DFT results

At the hybrid DFT (HSE06) level, a C_B-C_B pair in c-BN (charge -1, spin 1/2, about C1 symmetry, nucleus: B with 4 N at 1.53 to 1.56 Å, 2.5 Å from the atom with the most spin) (remark: this charge is never the stable one; in a test radical the isotropic part was over 25% off the all-electron value) shows an isotropic ¹¹B hyperfine coupling constant of 16.5 MHz and a b(¹¹B) (A∥ = a + 2b) of 1.73 MHz. According to r2SCAN on r2SCAN+rVV10 geometries, the reaction Ge-Ge + H2O → Ge-OH + H-Ge of one molecule with one Ge-Ge bond in GeSe in the amorphous state (at one 2.56 Å bond picked as typical, with the attacked Ge bonded to 1 Se and 2 Ge, and the leaving Ge to 1 Se and 3 Ge at angles of 98°, 128° and 132° to the bond) (remark: barely checked against measurements; a learned potential made the glass; probably about 0.2 eV too low, to judge by coupled cluster on molecules; the attacked bond doesn't fully break; includes a lasting rearrangement of the glass) has a transition state energy ETS (referenced to the free gas and pristine glass) of 1.80 eV. According to HSE06-D3(BJ)//r2SCAN+rVV10 with a ωB97M-V cluster correction, the reaction O-SiH2(NEt2)* + N2H4 → O-SiH2(NHNH2)* + HNEt2 (co-reactant's ligand exchange; following O-H* + SiH2(NEt2)2 → O-SiH2(NEt2)* + HNEt2; the grafted Si is bonded to one O of the surface) on SiO2(101) (α-cristobalite, 4.9 single silanols/nm²) (1.63 nm² cell) (remark: not checked against measurements; the by-product is still bonded) has an energy of reaction with all products still adsorbed, relative to the isolated reactants of -0.07 eV and a desorption energy E_des of the gaseous product of 0.21 eV. At the r2SCAN with half a core hole level, an O atom (neighbours Ga at 1.98 Å (which has 5 O), In at 2.11 Å (5 O), In at 2.20 Å (6 O), In at 2.32 Å (6 O)) in amorphous mixed oxide of indium, gallium and zinc in the atomic proportions 2:1:1 (defect-free, quenched sample 8, 1 eV broadening, energy scale calibrated to ZnO's measured peak) (remark: not checked against measurements; a learned potential made the glass) shows a σ_peak (O K-edge absorption, 1st of 2 peaks) of 1.16 Mb and an O K-edge absorption cross section at the 2nd of 2 peaks of 0.99 Mb. According to PBEsol ΔSCF on r2SCAN+rVV10 geometries, a surface Ti atom (bonded to 2 F and 4 O, and to N of the adsorbate; 1.3 Å below the adsorbate-free surface's top heavy atom) beside intact adsorbed pyridine on fluorinated anatase TiO2(101), with 5.2 terminal F and 5.2 bridging F per nm² (coverage 0.86 per nm²) (remark: its lab check passed, but had no case like this; less sure, as electrons probably drifted into a level that the hole pulls down; less sure for a transition metal in a compound) has a binding energy offset of the titanium 2p3/2 photoemission peak from the substrate's own peak of 0.55 eV. According to r2SCAN+rVV10//rev-vdW-DF2, the reaction WOF4(g) + 2/3 CH3CH2OH(g) → W(s) + 1/3 CO2(g) + CO(g) + 4 HF(g) (remark: this method missed its lab check, putting depositions too far uphill) has an electronic energy of reaction of 4.70 eV, a Gibbs reaction energy at 200 °C, all gases at 1 bar each of 2.10 eV, a Gibbs reaction energy at 300 °C, all gases at 1 bar each of 1.60 eV and a Gibbs reaction energy at 400 °C, all gases at 1 bar each of 1.10 eV. According to DFT (r2SCAN), an O atom (bonded to 2 In and 2 Zn; to 1 In and 2 Zn without the defect; 2.53 Å from the defect) at an O vacancy with one H 2.2 Å away (charge -1; as H on metal; the missing O was bonded to 1 In, 1 Ga and 2 Zn; the metals nearest to the vacant site are Ga at 1.7 Å, Zn at 1.8 Å, Zn at 2.3 Å, In at 2.4 Å and Zn at 2.9 Å) in InGaZnO4 (amorphous, quench rate = 3 K/ps) (remark: not checked against measurements; a learned potential made the glass; metals trap two of the electrons, and in HSE06 such forms are almost never as stable as charge +1; without the cell's charged background, about 0.2 eV higher per unit of positive charge; with the core hole its sign may differ) has an O 1s binding energy shift without final-state effects, relative to the O average in the defect-free film of -0.20 eV and an initial-state chemical shift of the O 1s XPS binding energy from the same atom's defect-free value of 0.07 eV. According to PBEsol on HSE06 geometries, a Si dangling bond (backed by one Ge, one O and one Si) with added S (charge -1; 0.2 Å into the Si0.75Ge0.25 from the Si0.75Ge0.25/SiO2 interface at the channel's upper face; nearest its centre are S at 1.0 Å, Si at 1.0 Å and O at 2.4 Å) in a stack of HfO2/SiO2 dielectric stack on the (001) surface of Si0.75Ge0.25 constrained in plane to the Si lattice constant (remark: atoms' shifts narrowly missed their lab check; one small model of the interface; the alloy is an ordered stand-in) has a change in initial-state Si 2p binding energy caused by the defect at one atom 1.0 Å from its centre of -0.39 eV, a change in initial-state O 1s binding energy caused by the defect at one atom 2.4 Å from its centre of -0.38 eV, a change in initial-state Ge 2p binding energy caused by the defect at one atom 2.7 Å from its centre of -0.43 eV, a change in initial-state Si 2p binding energy caused by the defect at one atom 2.8 Å from its centre of -0.42 eV, a change in initial-state O 1s binding energy caused by the defect at one atom 3.0 Å from its centre of -0.32 eV and a change in initial-state O 1s binding energy caused by the defect at one atom 3.2 Å from its centre of -0.34 eV. At the hybrid DFT (HSE06) level, Au on Al's site in Ga3AlP4 [P-43m] (an ordered alloy) (remark: spin-orbit coupling matters here, and is left out; less sure for a partly filled d or f shell) shows a transition level ε(+/0) measured from the VBM of 0.21 eV, a transition level ε(+/0) measured down from the CBM of 2.08 eV, a transition level ε(0/-) measured from the VBM of 0.77 eV, a transition level ε(0/-) measured down from the CBM of 1.51 eV, a transition level ε(-/2-) measured from the VBM of 1.15 eV and a transition level ε(-/2-) measured down from the CBM of 1.13 eV. According to LAK on r2SCAN+rVV10 geometries, 2H-MoTe2 (P63/mmc) with N on 2.08% of the Te sites (5.4×10²⁰ cm⁻³) (bulk layered crystal, periodic array of neutral dopants, at the undoped r2SCAN+rVV10 lattice, no spin-orbit coupling) (remark: not checked against measurements; its carriers are neither clearly free nor bound) has a M_tot per dopant of 0.94 μ_B, a site-projected magnetic moment of N of 0.12 μ_B and a magnetic moment on the nearest neighbors of N of -0.12 μ_B. According to r2SCAN with semicore states, an O atom (bonded to 1 In and 2 Ga at 1.80 to 2.05 Å) in amorphous In-Ga oxide (In:Ga = 1:2) (defect-free, quenched sample 8) (remark: such values missed their lab check; a learned potential made the glass) has a ¹⁷O quadrupolar coupling constant C_Q of 5.48 MHz. At the DD-PBE0 on HSE06 geometries level, a Ga_Zr-Sc_Zr pair in monoclinic ZrO2 [P21/c] (charge -1, spin 1/2, about C1 symmetry, nucleus: O with 3 Zr at 2.05 to 2.20 Å, 2.73 Å from the atom with the most spin) (remark: this charge is never the stable one) shows a ¹⁷O isotropic hyperfine coupling constant of -9.55 MHz, a ¹⁷O anisotropic hfi parameter (A∥ − a)/2 of -8.19 MHz and a net unpaired spin inside the atomic Voronoi polyhedron of 0.046 electrons. At the DFT (r2SCAN) level, diffusion of the pair of substitutional Si and a vacancy on Al sites along the Σ5 (310)[001] symmetric tilt grain boundary in L12 Al3Sc (remark: not checked against measurements) shows an E_segr vs the same defect in bulk Al3Sc (<0 = bound) of -1.62 eV. According to RPBE//rev-vdW-DF2, the reaction Co(tmeda)Cl2* → Co(CH3N(CH2)CH2CH2N(CH3)CH3)Cl2* + H* on Si-terminated CoSi2(111) precovered with 2.7 N(CH3)2 per nm² (1.49 nm² cell, tmeda: tetramethylethylenediamine) (remark: a bond is so stretched that an adsorbate may be little more than its pieces; includes a transfer of charge that depends on the cell, and is probably overstated; further bonds break past the saddle; the reactant is unbound in this method, so this means little) has a barrier height from the adsorbed reactant to the transition state of 2.16 eV. At the HSE06//r2SCAN+rVV10 level, diamond(100)-2×1 with two H per dimer (one per atom) and an adsorbed HCl coverage of 1.0 nm⁻² (1.01 nm² cell) (remark: a rebuilt layer, which a real surface needn't reach; r2SCAN+rVV10 missed its lab check on level shifts) shows a change in vacuum level on surface modification, aligned to the potential in the slab interior of 0.37 eV. According to DFT (r2SCAN), interstitial Co (Co_i) diffusion in MgO [Fm-3m] (path: the lowest for long-range travel, charge +1) (remark: a rival form or path lies close; the supercell may bias an open shell's anisotropy; not checked against measurements) has a diffusion barrier at -1.5% volume change under isotropic (hydrostatic) strain of 0.307 eV, a diffusion barrier at +1.5% volume change under isotropic (hydrostatic) strain of 0.285 eV, an Em at -2% biaxial (001) in-plane strain, most favourable orientation of 0.198 eV, an Em at +2% biaxial (001) in-plane strain, most favourable orientation of 0.051 eV, a migration energy at -1% strain under uniaxial stress along [110], most favorable orientation of 0.226 eV and a migration energy at +1% strain under uniaxial stress along [110], most favorable orientation of 0.163 eV.